First-principles data

DFT-PBE run on TiGe (space group P6_3mc, No. 186), lattice fixed to that of SnGe finished: minimum optical phonon frequency ω_min at the Γ point (imaginary modes negative) = 56.57 1/cm
DFT-PBE run on Al5In (space group P2/m, No. 10), lattice fixed to that of CdAl5 finished: computed bandgap = 0.00 eV